MACE-MPA-0 (machine-learned potential) gives a cobalt substitutional on iron in C15 HfFe2 in Fd-3m, no. 227 (site fraction 1/16) an energy of substitution of -0.05 eV.

LAK predicts that a bismuth substitutional on selenium in PbSnSSe in Pmm2, no. 25 (site fraction 1/8) (remark: doubtful) has an energy of substitution of 1.76 eV.